Simulation summary

1. Ag$_{2}$AlGaS$_{4}$ in I-4, No. 82: SevenNet-l3i5 (machine-learned potential) bulk modulus K 63 GPa
2. BaCrNiAs$_{2}$ in I-4m2, No. 119: r2SCAN meta-GGA (remark: doubtful) DOS within ~0.2 eV of E$_{F}$ 0.343 states/eV per atom, spin polarisation near the Fermi level 97.72 %, largest local magnetic moment (spin contribution) 2.874 Bohr magnetons